DFT results

Compound; Space group; System; Method; Result
EuBrI; Pnma; -; PBE+U; magnetic moment 2.3 μB/atom
Ti2NbCu3; P3m1, trigonal; at a pressure of 15 GPa; DFT-PBEsol; "lattice constant a 2.617 Å; lattice constant c 13.18 Å; density 8.055 g/cm³; mean distance to the nearest neighbour 2.568 Å; mean distance from the Nb site to its 12 nearest neighbours 2.714 Å"